DFT results

1. La2Zn2Si in C2/m: r²SCAN avg. Im ε_inter for λ from 800 to 2500 nm 30
2. orthorhombic Co₃Mn in Immm, no. 71: r²SCAN avg. Im ε_inter for λ from 800 to 2500 nm 24
3. ScRhSi2 in Pnma: r²SCAN avg. Im ε_inter for λ from 800 to 2500 nm 19
4. rhombohedral AlGa₂AgSc₄ in R3̄m, no. 166: r²SCAN avg. Im ε_inter for λ from 800 to 2500 nm 22
5. orthorhombic InZnNbTi in Pmmm, no. 47: r²SCAN avg. Im ε_inter for λ from 800 to 2500 nm 33
6. tetragonal Rh₄La₂LiAs₃ in P4̄m2, no. 115: r²SCAN avg. Im ε_inter for λ from 800 to 2500 nm 31
7. Sc4RhPdGa2 in R-3m: r²SCAN avg. Im ε_inter for λ from 800 to 2500 nm 16
8. SrAu12Al6 in R-3m: r²SCAN avg. Im ε_inter for λ from 800 to 2500 nm 67
9. hexagonal CuHoGe in P6₃mc, no. 186: r²SCAN avg. Im ε_inter for λ from 800 to 2500 nm 13
10. HfTiCu in P4/mmm: r²SCAN avg. Im ε_inter for λ from 800 to 2500 nm 40
11. tetragonal AlHf₄As in I422, no. 97: r²SCAN avg. Im ε_inter for λ from 800 to 2500 nm 29
12. hexagonal GaZnHf in P6̄m2, no. 187: r²SCAN avg. Im ε_inter for λ from 800 to 2500 nm 21
13. HfCu2 in I4/mmm: r²SCAN avg. Im ε_inter for λ from 800 to 2500 nm 30
14. orthorhombic PdYSi₂ in Pnma, no. 62: r²SCAN avg. Im ε_inter for λ from 800 to 2500 nm 24
15. VNiPt in Imm2: r²SCAN avg. Im ε_inter for λ from 800 to 2500 nm 35
16. Nb4GeB in P4/mcc: r²SCAN avg. Im ε_inter for λ from 800 to 2500 nm 42
17. Zr5P2Te4 in R-3m: r2SCAN+rVV10 avg. Im ε_inter for λ from 800 to 2500 nm 30
18. orthorhombic AlLa₃Ge in Fmmm, no. 69: r²SCAN avg. Im ε_inter for λ from 800 to 2500 nm 37
19. rhombohedral Bi₃SnLa₈Te₄ in R3̄m, no. 166: r2SCAN+rVV10 avg. Im ε_inter for λ from 800 to 2500 nm 2.2
20. monoclinic La₄B₃C₄ in P2/m, no. 10: r²SCAN avg. Im ε_inter for λ from 800 to 2500 nm 16
21. YZr2Cu4Ge4 in Immm: r²SCAN avg. Im ε_inter for λ from 800 to 2500 nm 23
22. YMo2Si2C in P4/mmm: r²SCAN avg. Im ε_inter for λ from 800 to 2500 nm 30
23. tetragonal VZrAs in I4/mmm, no. 139: r²SCAN avg. Im ε_inter for λ from 800 to 2500 nm 30
24. TbAgAs2 in Pnma: r²SCAN avg. Im ε_inter for λ from 800 to 2500 nm 16